Calculated properties

* monoclinic Bi2O2S (No. 15), Pb-on-Bi substitution, 1 in 16: DFT (LDA) (remark: doubtful: the moment doesn't fit the electron count, so bands are partly filled on this k-mesh) net spin magnetic moment per cell 0.541 μ_B, largest local magnetic moment (spin contribution) 0.084 μ_B